First-principles data

r2SCAN+rVV10 gives CuCo2Se3 in P21/m a density of 7.05 g/cm³, an energy above competing phases of 95 meV/atom, a cohesive energy of 3.93 eV/atom and a states at Fermi level of 0.36 per eV per atom.
r2SCAN meta-GGA predicts that the (001) surface of V4Rh in C2/m has a surface energy of 3.02 J/m2.
HSE06 hybrid DFT gives cubic silicon diphosphate in Pa3̄ a theoretical band gap of 7.94 eV.
r2SCAN+rVV10 predicts that Bi₂ZnZrO₆ in P2₁/c has a theoretical least direct gap of 2.46 eV.